[PBEsol] Zr5Sn3C (P6_3/mcm): density = 7.74 g/cm³, energy above competing phases = -18 meV/atom, states at Fermi level = 0.71 per eV per atom
[r2SCAN] Na2AgF4 (P2_1/c): volume = 13.5 Å³ per atom
[PBEsol] MAX-phase Ta2GaC: mean surface energy of the equilibrium shape = 2.47 J/m², share of the equilibrium shape on its main form of face = 47 %, flatness of the equilibrium shape = 1, elongation of the equilibrium shape = 1.17, sphericity of the equilibrium shape = 0.93, formation energy of a 5 nm particle = -0.308 eV per atom
[DD-r2SCANH with spin-orbit coupling] ZnBeTe2 (P-4m2): calculated band gap = 2.48 eV
[r2SCAN] ZrNbN2 (P4/mmm) (remark: 100% if the elements aren't told apart): share of the equilibrium shape on its main form of face = 68 %
[HSE06] LiSr17Cu18P18 (P3m1): density = 4.74 g/cm³, energy above competing phases = 10 meV/atom
[r2SCAN] GaSiO3 (P-31m), neutral O vacancy: change of the net moment by a vacancy = 0.00 μB
[r2SCAN] Sm2Si2O7 (Fd-3m): bulk modulus = 236 GPa
[r2SCAN] GeSeS (I2_12_12_1): volume = 26.3 Å³ per atom
[r2SCAN+U+rVV10] Li4Mn3Cl10 (Cm): bulk modulus = 32 GPa
[r2SCAN] Fe2Co3Al (P-3m1), (10-13) facet: surface energy = 2.76 J/m²
[r2SCAN] Ti6Ge5 (Ibam): density = 6.19 g/cm³, energy above competing phases = 15 meV/atom, cohesive energy = 5.02 eV/atom, states at Fermi level = 0.85 per eV per atom
[r2SCAN] Cs2CaTe2 (Ibam): magnetic moment = 0.00 μB per atom
[PBEsol] Ta4SiC2 (Cmcm): formation energy = -0.64 eV per atom
[r2SCAN+rVV10, averaged at 300 K] β-NaGaO2: mean hole mass = 2.95 mₑ
[r2SCAN] CuBe31O32 (Fmm2): shear modulus = 114 GPa, Young's modulus = 290 GPa